rev-vdW-DF2 run on Au2ZnGe in Fm-3m, no. 225 finished: V/N = 17.4 Å3/atom
PET-OMat-S (machine-learned potential) run on Mg6PtGa2 in P-62m finished: wavenumber of the lowest-lying optical phonon at the Brillouin zone centre (negative if imaginary) = 64.20 cm⁻¹
GGA-PBEsol run on Lu2N in I4_1/amd, no. 141 finished: wavenumber of the lowest-lying optical phonon at the Brillouin zone centre (negative if imaginary) = 101.3 cm⁻¹
HSE run on AgGaTe2O8 in C2/m, no. 12 (remark: doubtful: it relaxed to a cell whose proportions differ from the given one's by over 8%) finished: wavenumber of the lowest-lying optical phonon at the Brillouin zone centre (negative if imaginary) = 35.32 cm⁻¹